Within r²SCAN, Sr2CeO4 in Pbam is found to have a mean atomic volume of 16.3 A^3/atom.
Within r²SCAN, Ge3 K1 O9 Ta1 in P$\bar{6}$c2 is found to have a clamped-ion dielectric permittivity ε(∞) of 3.01, a lowest optical phonon frequency at Γ of 63 cm^-1, a maximum phonon frequency ω$_{max}$ at Γ (with NAC) of 987 cm^-1 and a mean infrared-active phonon frequency of 147 cm^-1.